Calculated properties

crystal	case	method	remark	result
V_O(2H) in amorphous InGaZnO₄ obtained with a 3 K/ps quench	mean over sites	r²SCAN + transition-state theory	a learned potential made the glass; not checked against measurements; in r2SCAN it would probably ionise first at some sites	log10 of the lowest-barrier reaction rate (per second) from two H on metals to H₂ at 100 °C in charge state 0 -1.6
interstitial H in amorphous In-Sc oxide (In:Sc = 5:1)	mean over sites	HISS + transition-state theory with r²SCAN prefactors	a learned potential made the glass; not checked against measurements; in r2SCAN it would probably ionise first at some sites	log10 of the hop rate (s⁻¹) for the lowest-barrier H jump between metal atoms, charge state -1, 100 °C 2.1; log10 of the hop rate (s⁻¹) for the lowest-barrier H jump between metal atoms, charge state -1, 250 °C 5.3; log10 of the hop rate (s⁻¹) for the lowest-barrier H jump between metal atoms, charge state -1, 400 °C 7.0